An In-on-Ti substitution in anatase (titania) was studied in r²SCAN, where its Bader charge of the In atom in charge state +2 equals 2.02 e, its Bader charge of the In atom in charge state +1 equals 2.06 e, its Bader charge of the In atom in charge state 0 equals 2.06 e and its Bader charge of the In atom in charge state -1 equals 2.06 e.
A top In atom (originally bonded to 3 O and 3 F) carrying 3 OH (the surface has 3 F fewer) on fluorinated (111)-oriented slab of bixbyite In2O3 with 3.4 × 10¹⁴ fluorine atoms per cm² (1.78 nm² surface cell) was studied in r2SCAN+rVV10, where its QTAIM charge of the In atom equals 1.97 e, its Σq_Bader over the ligands equals -2.03 e, its In atom outward displacement equals 0.06 Å, its bond length from the In atom to its nearest bonded surface atom equals 2.12 Å and its number of surface atoms still bonded to the In atom equals 3.